| Formula | Symmetry | System | Theory | Remark | Result | experiment |
|---|---|---|---|---|---|---|
| berndtite (SnS$_{2}$) | P$\bar{3}$m1 | -2% strain applied along the [1$\bar{1}$00] axis | rev-vdW-DF2 | - | computed electronic band gap 1.07 eV | unstrained SnS2 (P-3m1): band gap = 2.2 eV (298 K, direct) |
| Sc-W-Ru compound Sc$_{3}$WRu$_{4}$ | P4/mmm | - | PBEsol | - | DOS within ~0.2 eV of E$_{F}$ 0.451 states/eV per atom; G$_{H}$ 84.24 GPa; VRH Young's modulus 219.1 GPa; elastic tensor component C$_{11}$ 319.5 GPa; elastic tensor component C$_{12}$ 129.6 GPa; elastic tensor component C$_{13}$ 111.8 GPa | - |
| Sn$_{2}$CGe | P3m1 | - | PET-MAD-S 1.6 (machine-learned potential) | - | elastic tensor component C$_{44}$ 29.88 GPa; VRH Poisson's ratio 0.279; empirically estimated Vickers hardness 5.652 GPa; polycrystalline longitudinal sound velocity 4.461 km s⁻¹; transverse elastic wave velocity in the polycrystal 2.472 km s⁻¹; Debye temperature from elastic wave velocities 293.4 K | - |
| Lu$_{2}$Hf$_{2}$O$_{5}$Se$_{2}$ | I4/mmm | - | PBEsol | - | Debye temperature from elastic wave velocities 329.0 K | - |
| tin iron germanide (SnFe$_{3}$Ge$_{2}$) | P6/mmm | - | MS0 | - | DOS within ~0.2 eV of E$_{F}$ 0.528 states/eV per atom; spin polarisation near the Fermi level -4.73 %; maximum spin magnetic moment on a single atom 2.113 μ_B | - |
| Fe-Mo-Al compound FeMo$_{3}$Al$_{2}$ | P3m1 | - | LAK | not the ground state; doubtful: it includes the strain energy of another functional's geometry | ΔH$_{mix}$ relative to Fe$_{2}$Al (P$\bar{3}$m1) and Mo$_{2}$Al (P$\bar{3}$m1) 107.8 meV per atom | - |
| SrMgNBr | R$\bar{3}$m | - | LDA | - | computed min. direct gap 2.243 eV | - |
| Al$_{4}$BP$_{5}$ | R3m | - | PBEsol | - | lowest Γ-point phonon frequency excluding acoustic modes (imaginary reported as negative) 70.18 cm⁻¹ | - |
| Ga$_{5}$AlP$_{3}$As$_{3}$ | P3m1 | - | PET-MAD-S 1.6 (machine-learned potential) | - | elastic tensor component C$_{44}$ 39.76 GPa; VRH Poisson's ratio 0.240; empirically estimated Vickers hardness 6.723 GPa; polycrystalline longitudinal sound velocity 5.403 km s⁻¹; transverse elastic wave velocity in the polycrystal 3.161 km s⁻¹; Debye temperature from elastic wave velocities 375.1 K | - |
| zirconium selenide (ZrSe$_{3}$) | P2$_{1}$/m | +2% strain applied along the [010] axis | rVV10 | - | strain energy 3.224 meV per atom; axial stress under uniaxial loading (tensile positive) 2.055 GPa | - |
| Cs$_{3}$SO$_{4}$Cl | P$\bar{4}$3m | - | vdW-DF2 | - | lowest Γ-point phonon frequency excluding acoustic modes (imaginary reported as negative) 13.09 cm⁻¹ | - |
| Sr-Pt-Au compound Sr$_{2}$PtAu | P4/mmm | - | TM | - | E$_{form}$ -0.56 eV/atom | - |